Computed values

crystal; symmetry; system; lab value; theory; remark; formation energy from the elements [eV per atom]
δ-gallium selenide; P6_3mc; two-dimensional structure, 1 layer; -; SCAN; doubtful: it includes the strain energy of another functional's geometry; -0.61
Sr2HfZrO6; I4/m; -; -; rSCAN; doubtful: it includes the strain energy of another functional's geometry; -3.69
Sr5CaNb2O8; I4/mmm; -; -; PBEsol; -; -2.27
SnGeSb4Te8; C2/m; -; -; vdW-DF-cx; -; -0.16
ordered GeSe0.5Te0.5; Cm; -; -; vdW-DF-cx; doubtful: it includes the strain energy of another functional's geometry; -0.22
silicon phosphide; -; two-dimensional structure; -; PBE+D3(BJ); doubtful: it includes the strain energy of another functional's geometry; -0.08
ordered Ta0.5Nb0.5Ru; P4/mmm; -; -; PBE; -; -0.28
Sn4S5TeSe2; Cm; -; -; PBEsol; -; -0.35
CoNiGeSi; Pmn21; -; -; r2SCAN; -; -0.31
K2NaAlH6; Fm-3m; -; -; LDA; -; -0.34
Cu2Sb2Se5; P-3m1; -; -; PET-MAD-S 1.6 (machine-learned potential); doubtful: it includes the strain energy of another functional's geometry; -0.17
ordered Mg0.5Zn0.5O; P4/mmm; -; -; PBEsol; -; -2.08
InGaNAs; R3m; -; -; PW91; doubtful: it includes the strain energy of another functional's geometry; 0.20
TaMo2ReS4Te4; Pm; -; -; PBE+D3(BJ); -; -0.58
Zn6P3Br2Cl; P31m; -; -; PET-OMat-S+D3(BJ) (machine-learned potential); -; -0.44
SnPbSi2CGe3; Pm; -; -; PBE+D3(BJ); doubtful: it includes the strain energy of another functional's geometry; 0.38
CsCl-type thallium iodide; -; -; TlI (Cmcm): formation enthalpy -123.8 kJ/mol, or -0.6416 eV/atom (298 K); SCAN; doubtful: it includes the strain energy of another functional's geometry; -0.79
InGaS2; -; sheet; -; PBE; doubtful: it includes the strain energy of another functional's geometry; -0.56
ordered Pd3Zn0.5Hg0.5; P-6m2; -; -; LDA; -; -0.21
K3B2TaNb2O12; Amm2; -; -; MACE-MPA-0 (machine-learned potential); -; -2.69
Bi2Sb4TeSe8; -; two-dimensional structure; -; PBE; doubtful: it includes the strain energy of another functional's geometry; -0.27
B2 CoAl; Pm-3m; -; formation enthalpy -110 kJ/mol; PBE; -; -0.59
TaWSe4; C2/m; two-dimensional structure, 1 layer; -; PBE+D3(BJ); -; -0.55
GeBi2Se2Te2; R3m; two-dimensional structure, 1 layer; -; rev-vdW-DF2; -; -0.16